1. In2SiS2Se in P-1, sheet, 2 layers: r²SCAN+rVV10 E<sub>vac</sub> − E<sub>VBM</sub> 4.85 eV